HSE06 predicts that Mg2Cd3S4Se (#44) (+0.75% equibiaxial strain in (001)) has a theoretical lowest direct bandgap of 2.663 eV.
HSE06 predicts that Ba2MgCaSe4 (#10) has a theoretical lowest direct bandgap of 2.719 eV.